First-principles data

Task: estimate the PBE+D3(BJ) result for an InBP2(11-20) slab in No. 156 (d_slab = 5.5 Å).
Answer: mean density of states in a window of roughly ±0.2 eV centred on EF 0.307 states/eV per atom

Q: What does LDA (VWN) give for a fluorite-type nickel disilicide(111) slab (d_slab = 6.2 Å)?
A: The mean density of states in a window of roughly ±0.2 eV centred on EF is 0.429 states/eV per atom.

Task: estimate the LDA result for a TaV2W3(010) slab in No. 65 (d_slab = 8.9 Å).
Answer: mean density of states in a window of roughly ±0.2 eV centred on EF 0.829 states/eV per atom

Q: What does PBEsol give for a Ti2CN(010) slab in No. 65 (d_slab = 10.6 Å)?
A: The mean density of states in a window of roughly ±0.2 eV centred on EF is 0.328 states/eV per atom.

Task: estimate the rev-vdW-DF2 result for a SnGe(10-10) slab in No. 164 (hydrogen-terminated film, 11.1 Å thick) (remark: doubtful).
Answer: mean density of states in a window of roughly ±0.2 eV centred on EF 0.048 states/eV per atom

Q: What does PBE give for an aluminum(001) slab (d_slab = 16.1 Å) (remark: doubtful: the k-mesh, or the interpolation on it, may be too coarse)?
A: The mean density of states in a window of roughly ±0.2 eV centred on EF is 0.348 states/eV per atom.

Task: estimate the LDA result for the (100) surface of Co2NiSi6 in Immm (7.5 Å film).
Answer: mean density of states in a window of roughly ±0.2 eV centred on EF 0.530 states/eV per atom

Task: estimate the r2SCAN+rVV10 result for YSn3 in No. 221 (remark: doubtful: the k-mesh, or the interpolation on it, may be too coarse).
Answer: mean density of states in a window of roughly ±0.2 eV centred on EF 0.442 states/eV per atom

Task: estimate the PBE result for a cubic titanium hydride(111) slab (d_slab = 7.7 Å).
Answer: mean density of states in a window of roughly ±0.2 eV centred on EF 0.758 states/eV per atom

Q: What does WC give for a (0001) thin film of HfSn2 (thickness ~13 Å, Pb replacing the outermost Sn atoms)?
A: The mean density of states in a window of roughly ±0.2 eV centred on EF is 0.722 states/eV per atom.

Q: What does optB88-vdW give for a ReRu3(0001) slab in No. 194 (d_slab = 6.4 Å)?
A: The mean density of states in a window of roughly ±0.2 eV centred on EF is 0.774 states/eV per atom.

Task: estimate the PBE result for a ZrTi2N3(10-10) slab in No. 164 (d_slab = 8.0 Å).
Answer: mean density of states in a window of roughly ±0.2 eV centred on EF 0.539 states/eV per atom

Task: estimate the LDA (VWN) result for the (111) surface of L12 TaCo3 in Pm-3m (6.2 Å film).
Answer: mean density of states in a window of roughly ±0.2 eV centred on EF 1.792 states/eV per atom

Task: estimate the PBE result for a LaFeSi(100) slab in No. 129 (d_slab = 12.1 Å) (remark: doubtful).
Answer: mean density of states in a window of roughly ±0.2 eV centred on EF 1.177 states/eV per atom

Task: estimate the PBE result for a NiCuIn(11-20) slab in No. 156 (d_slab = 8.4 Å).
Answer: mean density of states in a window of roughly ±0.2 eV centred on EF 0.527 states/eV per atom

Task: estimate the PBE result for RuNiGeSi in No. 11.
Answer: mean density of states in a window of roughly ±0.2 eV centred on EF 0.376 states/eV per atom